First-principles data

Task: estimate the revPBE0 result for Hg₃S₂Se in No. 115 (P-4m2-ordered, unlike-pair fraction 44%).
Answer: computed band gap 0.79 eV